Calculated properties

Compound  Space group  System  Functional  Remark  Result
rutile GeO₂  No. 136  point defect Ru_Ge, charge 0, spin 1, about D2h symmetry, nucleus: O with 3 Ge at 1.88 to 1.91 Å, 3.93 Å from the atom with the most spin, mean of 8 alike  HSE06 hybrid DFT  -  ¹⁷O HFC principal value A_ii (lowest in magnitude) -0.49 MHz; principal component of A(¹⁷O) with the second-largest magnitude -0.53 MHz; largest-magnitude principal value of the ¹⁷O hyperfine tensor -1.67 MHz; core-polarization contribution to the ¹⁷O isotropic hyperfine coupling constant 0.18 MHz
amorphous mixed oxide of indium, gallium and zinc in the atomic proportions 1:4:1  -  O atom (neighbours Zn at 1.85 Å (which has 4 O), Ga at 2.07 Å (4 O), In at 2.12 Å (5 O), In at 2.13 Å (6 O); 2.95 Å from the defect) at an O vacancy (charge +1; the missing O was bonded to 3 Ga; nearest metals Ga at 1.8 Å, Ga at 2.1 Å, Ga at 3.0 Å, Zn at 3.1 Å and Ga at 3.5 Å)  HSE06 on r2SCAN geometries  a learned potential made the glass; this form is never the stable one in HSE06  site-projected s spin magnetisation (PAW sphere) 0.008 electrons; p component of the local spin magnetization in the PAW sphere 0.030 electrons
self-trapped holes (a peroxide at charge +2) in amorphous Ga-Zn oxide (Ga:Zn = 1:1)  -  on atoms no more than a few Å from an O site at the VB top that originally had one Ga–O bond of 1.85 Å and Zn–O bonds of 1.92 and 2.04 Å  r2SCAN meta-GGA  a learned potential made the glass; not checked against measurements, and a related check on crystals missed; a single hole may be bound too weakly; one site in one model; a lower form of another sort isn't counted; the holes would rather be in the valence band  effective electron correlation energy (U) -0.28 eV
bimolecular gas-phase exchange NiCl₂ + Zn(C₂H₅)₂ → Ni(C₂H₅)Cl + Zn(C₂H₅)Cl  -  -  collision-limit rate theory on PBE0-D3(BJ)//ωB97X-D3(BJ)  not checked against measurements; no saddle was found, and the real rate may be far lower; one step's saddle wasn't found in DFT; needs a change of spin, so may be far slower; the pair may be trapped as a complex  log10 k (upper bound, k in cm³ molecule⁻¹ s⁻¹, singlet path, high-pressure limit, 100 °C) -9.6; log10 k (upper bound, k in cm³ molecule⁻¹ s⁻¹, singlet path, high-pressure limit, 200 °C) -9.5; log10 k (upper bound, k in cm³ molecule⁻¹ s⁻¹, singlet path, high-pressure limit, 300 °C) -9.5; log10 k (upper bound, k in cm³ molecule⁻¹ s⁻¹, singlet path, high-pressure limit, 400 °C) -9.5
(101̄0) surface of AlN with one OH group bound to each outermost aluminum atom and one hydrogen atom to each outermost nitrogen atom  -  Al atom (bonded to 2 C and Cl, and to O of the surface) of intact adsorbed AlMe2Cl, at a coverage of 1.08/nm²  r2SCAN ΔSCF on r2SCAN+rVV10 geometries  its lab check passed, but had no case like this; the surface is metastable, as it has a lower form  Al 2p3/2 CLS relative to the substrate component -0.41 eV; initial-state component of the Al 2p3/2 binding energy shift with respect to the substrate line -1.13 eV; Al 2p3/2 core-level shift from the substrate line (final-state part only) 0.72 eV
Te-doped 2H-MoS₂ (P63/mmc, 6.25% of S sites substituted, 2.3×10²¹ cm⁻³)  -  bulk layered solid, periodic dopant array in the neutral charge state, lattice constrained to that of the undoped solid (r2SCAN+rVV10)  r2SCAN+rVV10  not checked against measurements  average linear lattice strain if the cell were allowed to relax 1.113 %; relative c-axis expansion expected on cell optimization 2.225 %; lattice strain ε_⊥c for an unconstrained cell 0.558 %; doping-induced linear strain coefficient β (ε = βN) 4.83 Å3; theoretical energy gap change attributable purely to doping-induced lattice strain 0.110 eV
α-Al2O3  R-3c  C on O's site next to Zn on Al's site, charge +2, spin 1/2, about C1 symmetry, nucleus: O with 1 C at 1.41 Å and 2 Al at 1.88 to 1.98 Å, 1.41 Å from the atom with the most spin  PBEsol on HSE06 geometries  -  Fermi contact hyperfine coupling a_iso of ¹⁷O -3.84 MHz; electron–nuclear dipolar coupling constant T for ¹⁷O (A∥ = A_iso + 2T) -15.4 MHz; ¹⁷O nuclear quadrupole coupling e²Qq/h -7.40 MHz; integrated spin magnetization in the atom's Voronoi volume 0.085 electrons
m-ZrO₂  -  Hᵢ-Al_Zr associate, charge +1, spin 1/2, about C1 symmetry, nucleus: Al with 6 O at 1.88 to 2.17 Å, part of the defect, 2.95 Å from the atom with the most spin  DD-PBE0 on HSE06 geometries  a lower, rearranged state exists; the isotropic part lacks core polarization  isotropic hyperfine parameter a for ²⁷Al -1.11 MHz; axial part b of the aluminum-27 hyperfine interaction (A∥ = A_iso + 2b) 0.54 MHz
zincblende GaAs  No. 216  point defect Ptᵢ, charge +1, spin 1/2, about C1 symmetry, nucleus: As with 4 Ga at 2.45 to 2.46 Å, 3.77 Å from the atom with the most spin  PBEsol on HSE06 geometries  rough, as it's sensitive to the k-mesh  quadrupole coupling constant e²qQ/h of ⁷⁵As 7.09 MHz
TiN(111) where the next N layer is entirely NH  -  reaction N-H* + TiI4 → N-TiI3* + HI (first ligand exchange), surface supercell of 0.93 nm²  rev-vdW-DF2//r2SCAN+rVV10  r2SCAN+rVV10 missed its lab check on barriers; a higher saddle may lie on the way; crowded by its periodic images; no saddle was found  activation energy from the start of the reaction path 1.07 eV
hydroxylated (1̄11) face of monoclinic-phase HfO₂ bearing 2.3 terminal and 2.3 bridging OH groups per square nanometer  -  surface Hf atom (bonded to 6 O, and to O of the adsorbate; 1.6 Å below the adsorbate-free surface's top heavy atom) beside the adsorbed product of the step O-H* + VOCl3 → O-VOCl2* + HCl, at a coverage of 0.76/nm²  r2SCAN ΔSCF on r2SCAN+rVV10 geometries  its lab check passed, but had no case like this; the product may have lower forms; less sure for a transition metal in a compound  Hf 4f7/2 CLS relative to the substrate component 0.11 eV; initial-state component of the Hf 4f7/2 binding energy shift with respect to the substrate line 0.02 eV; Hf 4f7/2 core-level shift from the substrate line (final-state part only) 0.09 eV
pseudomorphic Si0.75Ge0.25 on Si(001)  -  Si atom (bonded to 1 H at 1.68 Å, 3 Si at 2.33 to 2.34 Å and 1 Ge at 2.57 Å; bonded to the added H; 7.8 Å into the Si0.75Ge0.25 from the other interface) at interstitial H (charge -1; 7.8 Å into the Si0.75Ge0.25 from the interface) in a stack  HSE06 hybrid DFT  one small model of the interface  ground-state IAO charge of Si 0.09 e
Al vacancy near the interface of Al₀.₂₅Ga₀.₇₅N strained in-plane to the GaN(0001) lattice  -  4.2 Å from interface 1 toward the Al₀.₂₅Ga₀.₇₅N interior, Ga-face ((0001)) GaN abutting Al₀.₂₅Ga₀.₇₅N, 4 N neighbour shell  HSE06 hybrid DFT  one site in one model; the defect moves or rebonds away from this site; this method missed its lab check  a_iso (14N, atom with the most spin, q = +2) 66.0 MHz
diamond cubic Si  No. 227  Se_Si-Au_Si associate, 0 charge state, S = 1/2, symmetry close to Cs  DD-PBE0 on HSE06 geometries  sensitive to the k-mesh  total spin population on the Au atoms 0.19 electrons; total spin population on the Se atoms 0.01 electrons; total spin population on the Si atoms 0.80 electrons
Au substituting for Cu at the Σ5 (210)[001] symmetric tilt grain boundary in fcc Cu  -  one Au atom per 0.14 nm² of boundary, pulled along its normal at 0 K with the lateral lattice held, 30-site bicrystal 3.6 Å across at its narrowest with boundaries 12 Å apart  RPBE  not checked against measurements; usually a few % past an instability  ideal tensile strength (maximum normal stress) 14.6 GPa
interstitial W atom in porous organosilicate glass (SiCOH) with two methyls per three Si atoms  -  charge state q = +2, electron chemical potential at midgap, average over the cells' most stable sites  PBEsol on r2SCAN geometries  not checked against measurements; the glass is a bond-switching model  dissolution energy relative to bulk W 7.68 eV; solution energy with a gas-phase W atom as reference -1.47 eV
aqueous-phase ligand exchange [Sn(H₃SiO₄)(H₂O)₄]⁺ + H₃SiO₄⁻ → [Sn(H₃SiO₄)₂(H₂O)₂] + 2 H₂O  -  ligand, in any protonation state: silicate  DLPNO-CCSD(T)/CBS//B3LYP-D4 plus ωB97M-V/SMD solvation with no outer waters  the same calculation in ωB97M-V/SMD missed its lab check; the method's mean absolute error on like measurements is 9.5 log units  log10 K_assoc at T = 25 °C 16.7
oxygen vacancy (V_O) in the vicinity of the β-Ga₂O₃(010)/amorphous SiO₂ interface  -  0.9 Å from interface 1 on the β-Ga₂O₃ side, 3-fold Ga-coordinated site  HSE06 hybrid DFT  one site in one model; a metastable level; this method missed its lab check; includes rebonding  vertical level above valence band of β-Ga2O3 (charge +1 to 0) 4.46 eV; Franck-Condon shift in the final state of the +1 → 0 charge transition 1.86 eV; vertical level above valence band of β-Ga2O3 (charge 0 to +1) 0.82 eV; Franck-Condon shift in the final state of the 0 → +1 charge transition 1.78 eV; mass-weighted distortion ΔQ (+1/0) 13.0 amu^½ Å
SiCH₃(ads) + H(ads) → CH₄(ads) + Si(ads) on Si-terminated HfSi(210) (axes b < c < a)  -  -  harmonic transition-state theory on r2SCAN+rVV10//rev-vdW-DF2  the same calculation in rev-vdW-DF2 missed its lab check on barriers; a lower path, on which other bonds change too, may exist  log10 of the forward rate constant in s⁻¹ at 200 °C, per site at unit coverages -9.0; log10 of the forward rate constant in s⁻¹ at 300 °C, per site at unit coverages -5.2; log10 of the forward rate constant in s⁻¹ at 400 °C, per site at unit coverages -2.4; log10 of the reverse rate coefficient in s⁻¹ per surface site at 300 °C, for unit coverages of the reacting species -8.3
NH₂/NH-terminated β-Si₃N₄(0001) (6.0 NH₂/nm², 6.0 NH/nm²)  -  etch step (*N)2(*NH)SiCl + HCl(g) + H2O(g) → (*N)(*NH)SiCl2 + *NH + H2O(g) (HCl breaking the Si-N back bond (to *N), with H2O as the proton's relay), in-plane cell area of 1.50 nm²  r2SCAN+rVV10  not checked against measurements; a proton is already shared or passed in the adsorbed state  co-adsorption energy of the two reactant molecules (negative if bound) -1.81 eV
amorphous SiO₂ containing one OH for every six silicon atoms (simulated as Si₃₆O₇₅H₆)  -  reaction Si-O + HBr → Si-Br + H-O of one molecule with one Si-O bond, for one 1.64 Å Si–O bond chosen for its low-energy transition state, attacked Si coordinated by 4 O, leaving O by 2 Si, Si–O–Si angle 125°  PBE0-D3(BJ) on r2SCAN+rVV10 geometries  the same calculation in r2SCAN+rVV10 missed its lab check on reaction energies; the glass is a bond-switching model  E(product) − E(empty glass) − E(free molecule) 0.22 eV
SiH₃-SiH₃ + HF reaction in water (Si–Si cleavage, cluster model of Si)  -  4 additional explicit H₂O, etchant at 1 mol L⁻¹, associative reaction path  ωB97M-V/C-PCM//B3LYP-D4  this method missed its lab check  free energy of the pre-reaction complex with respect to the isolated reactants at 25 °C 34.1 kJ mol⁻¹; Gibbs free energy of the first transition state (Si-F bond formation and 2 H transfers) relative to the separated reactants at 25 °C 98.1 kJ mol⁻¹; Gibbs free energy of the intermediate (adduct) relative to the separated reactants at 25 °C 92.5 kJ mol⁻¹; ΔG_PC relative to isolated reactants (T = 25 °C) -57.7 kJ mol⁻¹
SiO₂(101) (α-cristobalite, 4.9 single silanols/nm²)  -  reaction O-AlMeCl* + N2H4 → O-AlCl(NHNH2)* + CH4 (co-reactant's ligand exchange; following O-H* + AlMe2Cl → O-AlMeCl* + CH4; the grafted Al is bonded to one O and one OH of the surface), simulation cell of area 1.63 nm²  transition-state theory on r2SCAN+rVV10  this method missed its lab check on barriers; a lower path may exist  log10 reaction rate (s⁻¹ per free site, from the gas, 1 Torr, 300 °C) 1.0; log10 reaction rate (s⁻¹ per free site, from the gas, 1 Torr, 400 °C) 1.1; log10 k for the surface reaction of the adsorbed reactant (k in s⁻¹, 100 °C) -4.6; log10 k for the surface reaction of the adsorbed reactant (k in s⁻¹, 200 °C) -1.2; log10 k for the surface reaction of the adsorbed reactant (k in s⁻¹, 300 °C) 1.1; log10 k for the surface reaction of the adsorbed reactant (k in s⁻¹, 400 °C) 2.6
gaseous InH2Br  -  name: bromodihydridoindium  binary-encounter-Bethe (BEB) theory on G0W0 levels//ωB97X-D3(BJ)  not checked against measurements  Maxwellian EII rate coefficient at kT_e = 2 eV 3.5e-16 m³/s; Maxwellian EII rate coefficient at kT_e = 3 eV 2.8e-15 m³/s; Maxwellian EII rate coefficient at kT_e = 5 eV 1.7e-14 m³/s; Maxwellian EII rate coefficient at kT_e = 10 eV 7.7e-14 m³/s